Formula & Symmetry & Method & Result \\
\hline
NbOsSb & #216 & DFT-HSE06 & calculated minimum direct energy gap 2.25 eV; calculated energy gap including spin-orbit interaction 0.89 eV; calculated smallest direct gap including spin–orbit coupling (SOC) 2.20 eV \\
Cs$_2$Sc$_2$TiSe$_6$ & #12 & r²SCAN+rVV10 & E(VB) − E(VB−1) 0.00 eV \\
Ba$_5$SnS$_6$ & #12 & r²SCAN+rVV10 & E(VB) − E(VB−1) 0.67 eV \\
NdSeCl & #62 & r²SCAN+rVV10 shifted to the HSE06 gap & RI at 589 nm (along a) 2.28; index of refraction for b-polarized light (589 nm) 2.37; real part of the refractive index for E ∥ c at 589 nm 2.54 \\